Relaxed structures from a DFT study of a vacancy of O next to interstitial H in BeO (P63mc)

They can include metastable forms, forms that only their symmetry keeps from distorting, and reference structures, such as a clean host or a free molecule. Many lattices were held, and may come from another functional. Learned potentials proposed many of the starting structures, and made any amorphous part.

A supercell with the defect (112 Be, 1 H and 111 O atoms, charge +1), relaxed in r2SCAN:
224
Lattice="-1.3454 -11.6513 4.3706 -9.4176 -6.9908 -4.3706 9.4176 2.3303 -8.7411" pbc="T T T"
O 0 -7.767 -11.46
O -1.345 -5.437 -11.461
O 1.348 -5.436 -11.459
O 2.695 -3.109 -11.458
Be -0.004 -6.216 -10.926
Be 1.337 -3.889 -10.933
O -1.346 -13.204 -9.275
O -0.001 -10.874 -9.275
O -1.345 -8.543 -9.276
O 1.345 -8.543 -9.276
O -2.69 -6.214 -9.275
O 0.005 -6.211 -9.275
O 2.698 -6.203 -9.275
O 1.358 -3.883 -9.275
O 5.376 -1.565 -9.275
H 4.036 -3.884 -9.24
Be -1.35 -14.757 -8.742
Be -0.003 -12.425 -8.742
Be -1.344 -10.096 -8.739
Be 1.344 -10.1 -8.741
Be -2.689 -7.767 -8.739
Be -0.002 -7.768 -8.739
Be 2.684 -7.787 -8.737
Be 4.036 -5.573 -8.691
Be -4.036 -5.436 -8.741
Be -1.347 -5.438 -8.74
Be 1.339 -5.441 -8.731
Be 2.572 -3.038 -8.69
Be 5.5 -3.038 -8.691
Be 6.741 -0.761 -8.737
O -1.342 -14.76 -7.088
O -2.689 -12.429 -7.09
O 0.003 -12.431 -7.088
O 2.691 -12.43 -7.089
O -4.036 -10.099 -7.092
O -1.345 -10.099 -7.09
O 1.346 -10.098 -7.09
O 4.036 -10.098 -7.09
O -5.381 -7.768 -7.088
O -2.69 -7.768 -7.091
O 0 -7.768 -7.09
O 2.69 -7.765 -7.092
O 5.382 -7.765 -7.092
O -4.036 -5.438 -7.088
O -1.345 -5.437 -7.09
O 1.346 -5.437 -7.089
O 4.036 -5.435 -7.101
O 6.727 -5.437 -7.089
O 0.002 -3.108 -7.092
O 2.693 -3.108 -7.101
O 5.379 -3.108 -7.101
O 8.071 -3.108 -7.092
O 4.036 -0.777 -7.089
O 6.725 -0.778 -7.092
Be -2.694 -15.535 -6.557
Be -4.037 -13.205 -6.555
Be -1.347 -13.204 -6.556
Be 1.346 -13.194 -6.562
Be -5.381 -10.876 -6.555
Be -2.69 -10.875 -6.555
Be -0.001 -10.872 -6.557
Be 2.691 -10.87 -6.556
Be -4.033 -8.547 -6.561
Be -1.345 -8.546 -6.556
Be 1.342 -8.546 -6.553
Be 4.036 -8.546 -6.552
Be -5.381 -6.214 -6.564
Be -2.689 -6.215 -6.561
Be -0.005 -6.218 -6.553
Be -1.349 -3.884 -6.554
Be 4.036 -3.884 -6.552
Be 8.074 -1.552 -6.553
Be 6.726 0.781 -6.553
Be 2.678 -6.221 -6.543
Be 5.394 -6.221 -6.543
Be 1.333 -3.891 -6.543
Be 6.739 -3.891 -6.543
Be 2.691 -1.539 -6.543
Be 5.381 -1.539 -6.543
O -5.382 -15.535 -4.904
O -2.689 -15.536 -4.906
O -6.727 -13.204 -4.905
O -4.036 -13.205 -4.905
O -1.343 -13.206 -4.903
O 1.351 -13.216 -4.904
O -5.382 -10.874 -4.904
O -2.691 -10.875 -4.904
O 0.001 -10.875 -4.905
O 2.691 -10.88 -4.904
O 5.38 -10.875 -4.905
O -6.728 -8.546 -4.906
O -4.035 -8.546 -4.906
O -1.346 -8.544 -4.905
O 1.346 -8.545 -4.905
O 4.035 -8.545 -4.905
O 6.726 -8.544 -4.905
O -5.382 -6.214 -4.895
O -2.689 -6.214 -4.906
O 0 -6.214 -4.904
O 2.692 -6.213 -4.906
O 5.381 -6.213 -4.906
O -1.345 -3.883 -4.904
O 1.346 -3.883 -4.906
O 4.036 -3.884 -4.915
O 6.726 -3.883 -4.906
O 2.691 -1.554 -4.905
O 5.381 -1.554 -4.905
Be -6.727 -14.757 -4.372
Be -4.04 -14.757 -4.371
Be -1.366 -14.754 -4.367
Be -5.382 -12.429 -4.371
Be -2.695 -12.427 -4.37
Be -0.014 -12.412 -4.367
Be 2.691 -12.42 -4.361
Be -6.727 -10.103 -4.372
Be -4.035 -10.102 -4.372
Be -1.347 -10.096 -4.37
Be 1.346 -10.095 -4.368
Be 4.036 -10.095 -4.368
Be 6.728 -10.095 -4.37
Be -8.075 -7.77 -4.375
Be -5.381 -7.785 -4.402
Be -2.687 -7.769 -4.375
Be 0.001 -7.768 -4.369
Be 2.691 -7.769 -4.367
Be 5.38 -7.769 -4.368
Be -4.021 -5.428 -4.402
Be -1.341 -5.436 -4.372
Be 1.345 -5.438 -4.366
Be 4.036 -5.438 -4.366
Be 6.727 -5.438 -4.366
Be -0.001 -3.106 -4.368
Be 2.69 -3.108 -4.368
Be 5.382 -3.107 -4.367
Be 4.036 -0.775 -4.367
O -8.072 -17.089 -2.717
O -6.727 -14.757 -2.72
O -4.035 -14.758 -2.72
O -8.072 -12.427 -2.72
O -5.381 -12.426 -2.719
O -2.69 -12.428 -2.72
O 0.002 -12.429 -2.721
O -6.726 -10.094 -2.718
O -4.037 -10.094 -2.718
O -1.345 -10.097 -2.72
O 1.346 -10.098 -2.719
O 4.036 -10.098 -2.719
O -5.381 -7.763 -2.717
O -2.693 -7.766 -2.718
O -0.001 -7.768 -2.719
O 2.691 -7.767 -2.719
O 5.382 -7.767 -2.72
O -4.04 -5.439 -2.717
O -1.349 -5.438 -2.718
O 1.345 -5.437 -2.72
O 4.037 -5.437 -2.721
O -2.694 -3.11 -2.718
O -0.001 -3.108 -2.719
O 2.691 -3.108 -2.722
O 1.345 -0.778 -2.72
Be -5.381 -6.214 -2.417
Be -8.071 -15.532 -2.191
Be -5.381 -15.531 -2.191
Be -9.414 -13.206 -2.184
Be -6.726 -13.204 -2.186
Be -4.036 -13.204 -2.185
Be -1.348 -13.203 -2.182
Be -8.074 -10.876 -2.187
Be -5.381 -10.877 -2.187
Be -2.689 -10.876 -2.187
Be 0 -10.87 -2.183
Be 2.691 -10.867 -2.181
Be -6.736 -8.549 -2.192
Be -4.027 -8.549 -2.192
Be -1.341 -8.546 -2.186
Be 1.346 -8.543 -2.184
Be 4.036 -8.543 -2.184
Be -2.682 -6.22 -2.192
Be 0.003 -6.215 -2.187
Be 2.691 -6.214 -2.184
Be -4.037 -3.874 -2.192
Be -1.344 -3.883 -2.186
Be 1.345 -3.885 -2.185
Be -0.001 -1.554 -2.186
Be 2.688 -1.556 -2.19
O -9.419 -17.865 -0.535
O -8.073 -15.533 -0.535
O -5.381 -15.533 -0.535
O -6.727 -13.204 -0.534
O -4.036 -13.204 -0.534
O -1.345 -13.204 -0.535
O -5.381 -10.872 -0.533
O -2.691 -10.873 -0.535
O -0.001 -10.874 -0.534
O 2.691 -10.875 -0.533
O -4.043 -8.534 -0.534
O -1.35 -8.541 -0.534
O 1.344 -8.544 -0.534
O -2.703 -6.213 -0.534
O -0.001 -6.214 -0.535
O -1.347 -3.884 -0.533
O 1.345 -3.884 -0.534
O 0 -1.553 -0.534
Be -8.087 -17.08 -0.031
Be -6.727 -14.754 -0.005
Be -4.033 -14.755 -0.002
Be -5.381 -12.431 0.001
Be -2.69 -12.43 0.001
Be -0.002 -12.427 0.001
Be -4.029 -10.118 0.004
Be -1.344 -10.098 0.001
Be 1.346 -10.097 0
Be -2.684 -7.771 0.009
Be 0.002 -7.769 0.001
Be -1.324 -5.433 0.003
Be 1.349 -5.438 0
Be 0.004 -3.106 0.001
O -2.691 -12.428 1.651
O -1.346 -10.098 1.651
O 0 -7.767 1.651
Be -4.036 -13.203 2.184
Be -2.688 -10.877 2.187
Be -0.002 -10.876 2.18
Be -1.34 -8.547 2.188
